{"compound": "SrRh₂B₂", "space_group": "Fddd", "method": "r²SCAN, intrinsic part, bands filled at 300 K", "unconventional spin Hall conductivity (r²SCAN, spin polarisation along the spin flow) [ħ/e S/cm]": 28, "spin-Hall conductivity (SHC) at the r²SCAN level [ħ/e S/cm]": 27}
{"compound": "K2GeSe3", "space_group": "P-1", "system": "(101) surface", "method": "r²SCAN+rVV10", "specific surface energy [J/m²]": 0.21}
{"compound": "Zn₂BeO₃", "space_group": "Imm2", "method": "r²SCAN", "average volume per atom [Å³/atom]": 9.9}
{"compound": "NbMo₄(31-1) surface", "space_group": "C2/m", "method": "r²SCAN", "specific surface energy [J/m²]": 3.30}
{"compound": "Li₂RhGa", "space_group": "F-43m", "method": "r²SCAN", "mass density [g/cm3]": 5.91, "decomposition energy ΔEd (compound minus competing phases) [meV atom⁻¹]": -45, "atomisation energy per atom [eV atom⁻¹]": 3.35, "electronic DOS g(EF) [per eV per atom]": 0.31}
{"compound": "LiPd6Al", "space_group": "P4/mmm", "method": "r²SCAN", "minimum over directions of the r2SCAN phonon-limited resistivity ρ at 300 K [μΩ·cm]": 15.72}
{"compound": "MAB phase Mn2AlB2", "space_group": "Cmmm", "method": "r²SCAN+DMFT at 600 K with a fixed double counting, paramagnetic, with an assumed rate for phonons", "remark": "with mostly assumed scattering", "electrical resistivity at 600 K from dynamical mean-field theory [μΩ·cm]": 150}
{"compound": "Sc4C3", "space_group": "I-43d", "system": "temperature: 300, grain: 50, mass of: C, mass: 3.0", "method": "Boltzmann equation in r²SCAN, with C's mass set to 3", "orientationally averaged lattice thermal conductivity κ_lat with boundary scattering in 50 nm grains and the mass of one element changed (r²SCAN-BTE, T = 300 K) [W/m·K]": 12.21}